Calculated properties

When GaAlN2 [P3m1] is calculated with r2SCAN, the D$_{calc}$ is 4.752 g/cm3, the ⟨d$_{NN}$⟩ is 1.906 Å, the cell length a is 3.143 Å, the c is 5.093 Å and the minimum pair distance r$_{min}$ around Ga sites is 1.932 Å.
We ran r2SCAN on Sn$_4$Se$_5$S$_3$ [Cm] (-2% biaxial strain in the (010) plane) and found that its V/N is 25 Å³ per atom.
We ran r²SCAN+rVV10 on BP [Fm-3m] (remark: doubtful: it includes the strain energy of another functional's geometry) and found that its E − E$_{ZB}$ is 1203 meV per atom.
We ran MACE-MPA-0 (machine-learned potential) on Pb$_2$Zn$_2$SeTe$_3$ [Pmmm] and found that its enthalpy of formation is -0.2 eV atom⁻¹.